Computed values

HISS gives C_O with added H near the a-Al2O3/a-InGaZnO4 interface (2.8 angstroms inside the InGaZnO4 (amorphous) from interface 1) (remark: one site in one model; shallow levels aren't counted; the passivant doesn't stay bonded at the defect; includes a wider rearrangement of the stack; its depth differs with its charge) a q for E_VBM ≤ E_F ≤ E_CBM in a-InGaZnO4 of 7 e.